Simulation summary

* Ni2V4O9 (nickel vanadium oxide) (#9), transition: Curie: HSE06 fit to orders MFA Curie temperature from a fit to magnetic orderings calculated with HSE06 162 K, Curie-Weiss temperature from HSE06 energy mapping -149 K
* ludwigite-type BFeNi2O5, transition: Curie: HSE06 fit to orders MFA Curie temperature from a fit to magnetic orderings calculated with HSE06 292 K, Curie-Weiss temperature from HSE06 energy mapping -94 K [measured: Curie-Weiss temperature = -832 K]